First-principles data

- α-Ga2O3 (R-3c), W on Ga's site, charge +3, no free-carrier scattering, 1e20 defects/cm³: PBEsol (partly with r2SCAN force constants) + T-matrix and Boltzmann transport (remark: the same calculation in r2SCAN missed its lab check on dopants that give free carriers; the defect's scattering is probably a little low) mean defect scattering rate of 1.5 THz phonons 7.9 ns⁻¹, mean defect scattering rate of 2 THz phonons 52 ns⁻¹, mean defect scattering rate of 3 THz phonons 170 ns⁻¹, mean defect scattering rate of 4 THz phonons 120 ns⁻¹, mean defect scattering rate of 6 THz phonons 150 ns⁻¹, mean defect scattering rate of 8 THz phonons 150 ns⁻¹
- ZnTe (zinc telluride), Zn-site Al (Al<sub>Zn</sub>), charge +1, no free-carrier scattering, 1e20 defects/cm³: HSE06 (partly with r2SCAN force constants) + T-matrix and Boltzmann transport (remark: the same calculation in r2SCAN missed its lab check on dopants that give free carriers; the defect's scattering is probably a little low) mean defect scattering rate of 0.5 THz phonons 0.023 ns⁻¹, mean defect scattering rate of 1 THz phonons 0.56 ns⁻¹, mean defect scattering rate of 1.5 THz phonons 7.9 ns⁻¹, mean defect scattering rate of 2 THz phonons 31 ns⁻¹
- zinc blende GeSi, C at an interstitial site (C<sub>i</sub>), ordered model, charge +1, 1 unpaired electron, no free-carrier scattering, 1e20 defects/cm³: r2SCAN + T-matrix and Boltzmann transport (remark: this method missed its lab check on dopants that give free carriers; leaves out scattering by the defect's spin or reorientation; the real, disordered material conducts heat much less well) mean defect scattering rate of 0.5 THz phonons 0.032 ns⁻¹, mean defect scattering rate of 1 THz phonons 0.65 ns⁻¹, mean defect scattering rate of 1.5 THz phonons 6.3 ns⁻¹, mean defect scattering rate of 2 THz phonons 81 ns⁻¹, mean defect scattering rate of 3 THz phonons 70 ns⁻¹, mean defect scattering rate of 4 THz phonons 56 ns⁻¹
- bixbyite In2O3 (Ia-3), Mn on In's site, C2-symmetric In site, charge +2, 2 unpaired electrons, no free-carrier scattering, 1e20 defects/cm³: r2SCAN + T-matrix and Boltzmann transport (remark: this method missed its lab check on dopants that give free carriers; the defect's scattering is probably a little low; leaves out scattering by the defect's spin or reorientation; sensitive to a small gap between the defect's levels) mean defect scattering rate of 0.5 THz phonons 0.033 ns⁻¹, mean defect scattering rate of 1 THz phonons 0.54 ns⁻¹, mean defect scattering rate of 1.5 THz phonons 2.9 ns⁻¹, mean defect scattering rate of 2 THz phonons 11 ns⁻¹, mean defect scattering rate of 3 THz phonons 75 ns⁻¹, mean defect scattering rate of 4 THz phonons 83 ns⁻¹
- rutile SnO2 (P42/mnm), Co on Sn's site, neutral, 1 unpaired electron, 1e20 defects/cm³: r2SCAN + T-matrix and Boltzmann transport (remark: this method missed its lab check; leaves out scattering by the defect's spin or reorientation) mean defect scattering rate of 1.5 THz phonons 0.49 ns⁻¹, mean defect scattering rate of 2 THz phonons 1.6 ns⁻¹, mean defect scattering rate of 3 THz phonons 19 ns⁻¹, mean defect scattering rate of 4 THz phonons 48 ns⁻¹, mean defect scattering rate of 6 THz phonons 79 ns⁻¹, mean defect scattering rate of 8 THz phonons 87 ns⁻¹
- wurtzite ZnO (P63mc), Cr on Zn's site, charge +2, 2 unpaired electrons, no free-carrier scattering, 1e20 defects/cm³: PBEsol (partly with r2SCAN force constants) + T-matrix and Boltzmann transport (remark: the same calculation in r2SCAN missed its lab check on dopants that give free carriers; the defect's scattering is probably a little low; leaves out scattering by the defect's spin or reorientation; the longest shear waves are probably too slow) mean defect scattering rate of 0.5 THz phonons 0.019 ns⁻¹, mean defect scattering rate of 1 THz phonons 0.26 ns⁻¹
- C (Fd-3m), La on C's site, neutral, 1 unpaired electron, 1e20 defects/cm³: PBEsol (partly with r2SCAN force constants) + T-matrix and Boltzmann transport (remark: the same calculation in r2SCAN missed its lab check; leaves out scattering by the defect's spin or reorientation; rough, as its electronic state depends on the k-points; the force constants are rough; sensitive to a small gap between the defect's levels) mean defect scattering rate of 4 THz phonons 630 ns⁻¹, mean defect scattering rate of 6 THz phonons 380 ns⁻¹, mean defect scattering rate of 8 THz phonons 59 ns⁻¹, mean defect scattering rate of 12 THz phonons 82 ns⁻¹, mean defect scattering rate of 16 THz phonons 160 ns⁻¹, mean defect scattering rate of 24 THz phonons 160 ns⁻¹
- B3 aluminum phosphide, B at an interstitial site (B<sub>i</sub>), charge +1, no free-carrier scattering, 1e20 defects/cm³: r2SCAN + T-matrix and Boltzmann transport (remark: this method missed its lab check on dopants that give free carriers; the defect's scattering is probably a little low) mean defect scattering rate of 1 THz phonons 0.33 ns⁻¹, mean defect scattering rate of 1.5 THz phonons 2.5 ns⁻¹, mean defect scattering rate of 2 THz phonons 16 ns⁻¹, mean defect scattering rate of 3 THz phonons 220 ns⁻¹, mean defect scattering rate of 4 THz phonons 98 ns⁻¹, mean defect scattering rate of 6 THz phonons 77 ns⁻¹
- GaN (gallium nitride), F at an interstitial site (F<sub>i</sub>), charge +1, no free-carrier scattering, 1e20 defects/cm³: r2SCAN + T-matrix and Boltzmann transport (remark: this method missed its lab check on dopants that give free carriers; the defect's scattering is probably a little low; rough, as an atom is too loosely held to be harmonic; its structure depends on the supercell's size) mean defect scattering rate of 1 THz phonons 1.0 ns⁻¹, mean defect scattering rate of 1.5 THz phonons 16 ns⁻¹, mean defect scattering rate of 2 THz phonons 3.1 ns⁻¹, mean defect scattering rate of 3 THz phonons 54 ns⁻¹, mean defect scattering rate of 4 THz phonons 46 ns⁻¹, mean defect scattering rate of 6 THz phonons 56 ns⁻¹
- ZnInGaO<sub>4</sub> (indium gallium zinc oxide) (R3m, No. 160), In-site W (W<sub>In</sub>), ordered model, charge +3, no free-carrier scattering, 1e20 defects/cm³: PBEsol (partly with r2SCAN force constants) + T-matrix and Boltzmann transport (remark: the same calculation in r2SCAN missed its lab check on dopants that give free carriers; the defect's scattering is probably a little low; the change in the bonds probably reaches beyond the atoms calculated; the real, disordered material conducts heat much less well) mean defect scattering rate of 1.5 THz phonons 94 ns⁻¹